Computed values

Compound & Symmetry & Case & Functional & Remark & log10 of the vacancy concentration per host atom required to trap 50% of the Br at 100 °C & log10 of the vacancy concentration per host atom required to trap 50% of the Br at 400 °C & log10 of the vacancy concentration per host atom required to trap 50% of the Br at 800 °C \\
\hline
OsAl & Pm-3m & Br bound to the Al vacancy & r2SCAN+rVV10 on rescaled r2SCAN geometries & not checked against measurements; the small cell strains the interstitial, raising its energy; the lone vacancy reconstructs, with one Os atom moved from its own site to a site of Al & -82.2 & -45.5 & -28.5 \\